{"compound": "Cd4SeS3", "space_group": "No. 215", "method": "WC", "remark": "doubtful: it includes the strain energy of another functional's geometry", "energy of mixing from CdS and CdSe in the F-43m structure [meV/atom]": 4.408}